Computed values

1. orthorhombic Sc2S2Se (Immm, No. 71), (100)-oriented surface, 7.4 Å film: PBEsol ionization energy 5.12 eV